DFT results

Task: estimate the MACE-MPA-0 (machine-learned potential) result for Ge5Si2C (P3m1) (uniaxial strain ε = -3% along [11-20]).
Answer: strain energy 5.447 meV/atom and stress along the uniaxial loading direction (positive for tension) -2.871 GPa

Q: What does rVV10 give for ZrPtS4 (C2/m) (uniaxial strain ε = +0.8% along [001])?
A: The unit-cell edge length a is 12.84 Å, the cell length b is 3.651 Å, the length of lattice vector c is 6.077 Å, the density is 5.340 g/cm3, the average nearest-neighbor distance is 2.488 Å and the shortest center-to-vertex distance in the Zr coordination polyhedron is 2.576 Å.

Task: estimate the MACE-MPA-0 (machine-learned potential) result for Pd3Ag3Sn2 (Pmm2).
Answer: GH 21.14 GPa, Young's modulus E in the Hill approximation 58.98 GPa, VRH Poisson's ratio 0.395, isotropic aggregate VP 3.447 km/s, aggregate shear-wave velocity VS 1.435 km/s and Debye temperature from elastic constants 185.1 K

Task: estimate the HSE06@PBE result for a sheet of MgZnPI (+3% uniaxial strain in its plane, at right angles to a shortest lattice vector).
Answer: calculated Eg^dir 1.830 eV

Q: What does DFT (LDA) give for MgSnO2 (P4mm) (remark: doubtful)?
A: The direction-averaged hole mass mh (harmonic mean) is 1.600 m_e.

Task: estimate the PBE+U result for Cs6FeGe2O8 (P-1).
Answer: mean atomic volume 24 Å³/atom

Q: What does DFT (LDA) give for VReS2Te2 (P-6m2)?
A: The enthalpy of formation is -0.5 eV/atom.

Task: estimate the PBE+U result for CrS2BiO8 (Aem2).
Answer: enthalpy of formation -1.6 eV/atom

Task: estimate the SevenNet-l3i5 (machine-learned potential) result for Ag2ZnPbS4 (I-42m) (+2.4% biaxial strain in the (100) plane).
Answer: mean atomic volume 24 Å³/atom

Q: What does TPSS give for HfZr2O6 (C2)?
A: The calculated band gap is 5.0 eV.

Q: What does DFT-PBE give for PtCoAl (P3m1)?
A: The mean atomic volume is 14 Å³/atom.

Task: estimate the DFT-PBEsol result for Al6PAs2Sb3 (P3m1) (+2.25% equibiaxial strain in (0001)).
Answer: lowest zone-centre optic mode frequency (negative when imaginary) 36.28 cm^-1